{"compound": "CaLaCuGa", "system": "(110) film, about 10 Å thick, with Sr for the outermost Ca", "method": "HISS", "calculated E_gap [eV]": 0.00}
{"compound": "ordered InBiSSe₀.₅Te₁.₅", "space_group": "Imm2", "method": "DFT (PBEsol)", "remark": "doubtful: it relaxed to a cell whose proportions differ from the given one's by over 8%", "formation energy [eV/atom]": -0.14}